First-principles data

Q: What does HSE06 on r2SCAN geometries give for an H atom (of a hydroxyl; nearest O at 1.013 and 1.65 Å; its O has Ga at 1.85 Å (which has 4 O), In at 2.35 Å (6 O), In at 2.49 Å (6 O)) at interstitial H (charge +1; as a hydroxyl; nearest metals Ga at 2.4 Å, In at 2.8 Å, Ga at 2.8 Å, In at 3.0 Å and Ga at 3.1 Å) in amorphous In-Ga oxide (In:Ga = 1:2) (remark: such values missed their lab check, which had only other elements; a learned potential made the glass)?
A: The quadrupole coupling C_Q of ²H is 0.169 MHz and the field-gradient asymmetry η is 0.05.

Q: What does LAK on r2SCAN geometries give for a Ga atom (bonded to 4 O at 1.83 to 1.91 Å) in amorphous Ga-Zn oxide (Ga:Zn = 1:5) (defect-free, quenched sample 6) (remark: such values missed their lab check; a learned potential made the glass)?
A: The quadrupole coupling C_Q of ⁷¹Ga is 7.3 MHz.

Task: estimate the r2SCAN+rVV10 result for the etch step (*N)2(*NH)SiF + HF(g) → (*N)2SiF2···*NH2 (HF adding across the Si-N back bond (to *NH)) on amorphous Si$_{3}$N$_{4}$ with F and NH surface densities of 4.3 and 4.3 nm⁻², respectively (the Si of the starting SiFN₃ unit, with bonds of 1.59 Å to F and 1.69, 1.80, 1.84 Å to N, 1.16 nm² cell) (remark: one patch of a glass that a learned potential made; one site of one small amorphous model; the surface is metastable, as it has a lower form).
Answer: zero-point correction to the activation barrier (from the adsorbed state) -0.06 eV, zero-point correction to the transition-state energy (relative to the separated reactants) 0.01 eV and zero-point correction to the adsorption energy before reaction 0.07 eV

Task: estimate the optB88-vdW//rev-vdW-DF2 result for Ir(C2H4)2Cp adsorbed on Ir(111) precovered with 7.4 O per nm² (1.61 nm² of surface per periodic cell) (remark: the same calculation in rev-vdW-DF2 missed its lab check on clean surfaces).
Answer: formation energy (against Ir(C2H4)2Cp(g)) -1.56 eV and change in adsorption energy from the clean surface (positive if weaker) -0.44 eV